Computed values

Task: estimate the PBEsol on HSE06 geometries result for the C–K complex (C_O–K_i) in alpha-quartz silica (#154) (charge 0, spin 1/2, about C1 symmetry, nucleus: O with 2 Si at 1.61 to 1.62 Å, 2.79 Å from the atom with the most spin).
Answer: a_iso(¹⁷O) -8.67 MHz, ¹⁷O anisotropic hfi parameter (A∥ − a)/2 -5.05 MHz, nuclear quadrupole coupling constant of ¹⁷O -4.96 MHz and net spin within the atom's Voronoi cell 0.032 electrons

Q: What does r2SCAN give for aluminum nitride (AlN) (#216) (in shear on (111) along [-1-12], other stresses relaxed) (remark: this method missed its lab check; in r2SCAN an instability sets in before the peak)?
A: The ideal shear strength (first maximum of the true stress) is 37.4 GPa and the normalized ideal shear strength τ_max/G is 0.401.